{"compound": "cotunnite (PbCl₂)", "system": "(110) face, thickness t = 7.2 Å", "method": "DFT-r2SCAN", "specific surface energy [J/m^2]": 0.25}